| crystal | system | theory | remark | transition-state energy (relative to the separated reactants) [eV] | activation barrier (from the adsorbed state) [eV] | shift of the transition-state energy by the inhibitor (inhibited less uninhibited surface, each at its best site) [eV] |
|---|---|---|---|---|---|---|
| OH-terminated amorphous SiO₂ (4.1 OH nm⁻²) | reaction O-H* + Ru(cymene)(chd) → O-Ru(cymene)(chd·H)* (Ru(cymene)(chd) = (1,3-cyclohexadiene)(p-cymene)ruthenium) at a full inhibitor layer of (dimethylamino)trimethylsilane (bound by SiMe3(NMe2) + H* → SiC3H9* + C2H7N; 2.8 per nm²), less one molecule per cell,, 1.45 nm² of surface per supercell | rev-vdW-DF2//r²SCAN+rVV10 | not checked against measurements; an unconfirmed saddle; one patch of a glass that a learned potential made; the slab has a lower form | 0.53 | 1.31 | 1.00 |